Calculated properties

- Tm$_3$P$_2$ (P$\bar{3}$m1): r2SCAN+rVV10 (remark: 4f levels left out) calculated E$_{gap}$ 0.00 eV
- full-Heusler Co$_2$FeSn, double counting: fixed, kelvin: 600: r2SCAN+DMFT at 600 K with a fixed double counting magnetic-ion contribution to the states at the poorer edge of the DMFT gap (0 if there is no gap or a wide band sets it) 0.00 %
- AlTa$_{11}$N$_{12}$(10$\bar{1}$0) surface (R32): LDA γ$_{surf}$ 3.02 J/m^2
- BaPd3Ag2 (Cmmm), (221) surface: r²SCAN WF 3.47 eV
- Mn7SbO8(AsO4) (Imma): r2SCAN+U enthalpy of formation -1.93 eV atom⁻¹
- ilmenite-type magnesium metastannate: r²SCAN depth of the hole polaron level 1.81 eV, hole self-trapping energy 0.67 eV, O-centered hole polaron level depth 1.81 eV
- CaLu$_2$ZrN$_4$ (Cmmm): r2SCANh atomic volume 13.3 Å^3/atom
- hexagonal perovskite Ba$_5$Nb$_4$O$_{15}$: r²SCAN enthalpy of formation -3.21 eV atom⁻¹
- Cr2AlC MAX phase (P63/mmc), (10-11) surface: r²SCAN γ$_{surf}$ 2.11 J/m^2
- In$_2$AlN$_3$ (Cmc2$_1$), substitutional vanadium on the In site: r2SCAN, against HSE06's band edges deepest defect level measured from the nearest band edge 0.56 eV
- LuPtSi (Pnma): r²SCAN volumetric mass density 12.44 g/cm^3, decomposition energy (negative if stable) -44 meV/atom, cohesive energy 6.16 eV atom⁻¹, DOS(E$_F$) 0.35 per eV per atom
- Ag5Zn8 (I-43m): r²SCAN calculated E$_{gap}$ 0.00 eV; vs lab value: band gap 0 eV (metallic, no gap)